DFT results

compound, space group, case, theory, remark, result
hcp Fe(11-20) surface, -, 7.3 Å thick film, LDA (VWN), doubtful, "near-Fermi-level density of states (DOS, window half-width ≈ 0.2 eV) 2.186 states/eV per atom"
scheelite-type PbWO4, I41/a, "(001) surface, 9.2 Å film", DFT (PBE), -, mean nearest-neighbor separation 1.937 Å; geometric slab thickness excluding atomic radii 7.935 Å; shortest interatomic distance 1.776 Å